Calculated properties

Calculations on the point defect N_O (site 4 of 6) in ordered Al2Ge0.5Si0.5O5 (space group Amm2) (1 out of 30) with r2SCAN meta-GGA yield a net spin magnetisation per cell of 1 Bohr magnetons and a largest local spin magnetic moment μ_spin of 0.641 Bohr magnetons.
Calculations on the point defect Si_Bi in Bi2Ge3O9 (space group P6_3/m) (1 out of 4) with rVV10 yield a net spin magnetisation per cell of 1 Bohr magnetons and a largest local spin magnetic moment μ_spin of 0.164 Bohr magnetons.